{"compound": "InAgRbF₆", "space_group": "#5", "method": "PET-MAD-S 1.6 (machine-learned potential)", "GH [GPa]": 7.87, "aggregate Young's modulus Y (VRH) [GPa]": 21.47, "Poisson's ratio (Hill)": 0.363, "longitudinal wave speed cL in a polycrystal [km s⁻¹]": 3.024, "speed of sound (shear waves, polycrystal) [km s⁻¹]": 1.402, "θD from elastic constants [K]": 174.8}
{"compound": "rhombohedral TiBaO₃", "space_group": "#160", "system": "+1.5% uniaxial strain along [11-20]", "method": "HSE", "computed VBM–CBM gap [eV]": 3.69, "lab value": "TiBaO3 (P4mm): band gap 3.3 eV (n-type)"}
{"compound": "ReHf₂S₃Te₃", "space_group": "#156", "method": "rVV10", "K0 [GPa]": 35}
{"compound": "ordered Zn₀.₅Cd₀.₂₅Hg₀.₂₅Se", "space_group": "#121", "method": "MS-PBEl", "hole effective mass (harmonic mean over directions) [mₑ]": 0.157}
{"compound": "Au₅La", "space_group": "#216", "method": "HSE", "electronic density of states near the Fermi level (within about 0.2 eV) [states/eV per atom]": 0.456}
{"compound": "HfS", "space_group": "#186", "method": "HSE", "remark": "doubtful: it includes the strain energy of another functional's geometry", "energy relative to the P6̄m2 phase [meV atom⁻¹]": 588.2}
{"compound": "NbV₄", "space_group": "#166", "system": "at 12 GPa", "method": "GGA-PBEsol", "frequency of the lowest Γ-point optical mode (negative values denote imaginary frequencies) [cm⁻¹]": 177.0}
{"compound": "ordered Mg₀.₄Cd₀.₂Zn₀.₄Se", "space_group": "#160", "method": "GGA-PBEsol", "frequency of the lowest Γ-point optical mode (negative values denote imaginary frequencies) [cm⁻¹]": 24.97}
{"compound": "CuCsS", "space_group": "#63", "method": "HSE", "ρ_calc [g/cm^3]": 3.223, "⟨dNN⟩ [angstrom]": 2.600, "lattice constant a [angstrom]": 6.948, "length of lattice vector c [angstrom]": 5.623, "average of the 2 shortest interatomic distances from the S site [angstrom]": 2.153}
{"compound": "AlNi₂Mn", "space_group": "#225", "method": "TM", "average volume per atom [Å³ per atom]": 11.7}
{"compound": "Co₃W", "space_group": "#139", "method": "PBEsol+SOC", "electronic density of states near the Fermi level (within about 0.4 eV) [states/eV per atom]": 1.087, "highest spin moment of any atom [μ_B]": 0.900, "largest orbital moment magnitude on any atom [μ_B]": 0.064}
{"compound": "Rb3NbSeTe3", "space_group": "R3m", "system": "+1.2% biaxial strain in the (0001) plane", "method": "B1WC", "computed VBM–CBM gap [eV]": 2.10}
{"compound": "bixbyite In2O3", "space_group": "Ia-3", "system": "+3% biaxial strain in the (111) plane", "method": "r²SCAN", "lattice constant a [angstrom]": 10.27, "ρ_calc [g/cm^3]": 6.826, "⟨dNN⟩ [angstrom]": 2.150, "distance from oxygen to the closest atom in its first coordination shell [angstrom]": 2.112, "longest O–neighbour distance in the first coordination sphere [angstrom]": 2.274, "ε⊥ (normal to the (111) plane) [%]": -2.812, "lab value": "unstrained In2O3 (C-rare earth, Ia-3): a = 10.117 Å (298 K); unstrained In2O3 (cubic, Ia-3): density 7.18 g/cm³ (298 K)"}
{"compound": "MgCdZnO3", "space_group": "P21/m", "method": "GGA-PBEsol", "average volume per atom [Å³ per atom]": 10.7}
{"compound": "ordered W₀.₅Mo₀.₅S₁.₅Se₀.₅", "space_group": "#156", "system": "+2.4% uniaxial strain along [0001]", "method": "HSE06+D3(BJ)", "computed smallest direct gap [eV]": 1.466}
{"compound": "ScGa₃Zn₂O₈", "space_group": "#166", "method": "SevenNet-0 (machine-learned potential)", "formation energy [eV/atom]": -2.07}
{"compound": "ordered Rb₀.₅K₀.₅Cl", "space_group": "#225", "method": "DFT-LDA", "computed VBM–CBM gap [eV]": 5.08}
{"compound": "Pt₁₀RhIr", "space_group": "#12", "system": "+1.5% biaxial strain in the (001) plane", "method": "r2SCAN+SOC", "electronic density of states near the Fermi level (within about 0.4 eV) [states/eV per atom]": 1.395}
{"compound": "V₂CuTe₄", "space_group": "#12", "method": "MACE-MPA-0 (machine-learned potential)", "remark": "without LO-TO splitting", "ω_max(Γ) [cm⁻¹]": 206}
{"compound": "Pd₃Pt₄Si", "space_group": "#139", "system": "+2.25% shear strain between [110] and [001]", "method": "PET-OMat-S (machine-learned potential)", "remark": "without LO-TO splitting", "ω_max(Γ) [cm⁻¹]": 242}
{"compound": "InAsS", "space_group": "#11", "method": "DFT-LDA", "formation energy [eV/atom]": -0.40}
{"compound": "ordered Cs₀.₂₅Rb₀.₅K₀.₂₅H", "space_group": "#65", "method": "rev-vdW-DF2", "average volume per atom [Å³ per atom]": 25.3}
{"compound": "ZnLi₂Sc₃", "space_group": "#123", "method": "r²SCAN", "frequency of the lowest Γ-point optical mode (negative values denote imaginary frequencies) [cm⁻¹]": 89.48}
{"compound": "Cu₄Ag₂Ca", "space_group": "#139", "method": "r²SCAN", "ρ_calc [g/cm^3]": 7.532, "⟨dNN⟩ [angstrom]": 2.550, "lattice constant a [angstrom]": 6.519, "length of lattice vector c [angstrom]": 5.292, "average of the 10 shortest interatomic distances from the Ag site [angstrom]": 2.708}
{"compound": "CuNi₂Ta", "space_group": "#139", "method": "GGA-PBEsol", "elastic constant C13 [GPa]": 193.0, "elastic constant C33 [GPa]": 309.0, "elastic constant C44 [GPa]": 117.6, "directionally averaged bare plasma frequency [eV]": 2.680, "unscreened plasma energy in the basal plane [eV]": 2.839, "Drude ħω_p (c-axis component) [eV]": 2.329}
{"compound": "AlHf₂N", "space_group": "#166", "method": "r²SCAN", "computed VBM–CBM gap [eV]": 0.00}
{"compound": "Li2LaAlTe4", "space_group": "P2/m", "method": "GGA-PBEsol", "average volume per atom [Å³ per atom]": 27.1}
{"compound": "ordered CuGaSe₀.₅Te₁.₅", "space_group": "#5", "method": "GGA-PBEsol", "formation energy [eV/atom]": -0.28}
{"compound": "TiBaN₂", "space_group": "#129", "method": "HISS", "remark": "doubtful", "conduction-band effective mass [mₑ]": 0.36}
{"compound": "TaLiNaCsS₄", "space_group": "#82", "system": "at 1 GPa", "method": "r²SCAN", "remark": "without LO-TO splitting", "ω_max(Γ) [cm⁻¹]": 441}
{"compound": "Cs2Al2P2S", "space_group": "C2/m", "method": "PET-OMat-S (machine-learned potential)", "average volume per atom [Å³ per atom]": 28.6}
{"compound": "chalcopyrite AlAgTe₂", "system": "at 8 GPa", "method": "r²SCAN", "remark": "without LO-TO splitting", "ω_max(Γ) [cm⁻¹]": 361}